DD-r2SCAN run on Hf1 O4 Zr1 (space group Pc), N_O, 2Hf+2Zr-coordinated O site (mean 2.19 Å), net spin polarization 0 μB in the +5 charge state and 1 μB in the +4 charge state, +5 state taken in its metastable configuration (remark: it has rearranged away from the named sites; a lower electronic state was found; one charge is never the lowest (negative U); an unsure charge correction; a lower structure may be missing; the host also self-traps holes; such barriers missed their lab check, and real ones can be far lower) finished: classical hole capture barrier at charge +4 from the configuration coordinate diagram = 0.14 eV, Marcus hole-capture barrier, q = +4 = 0.14 eV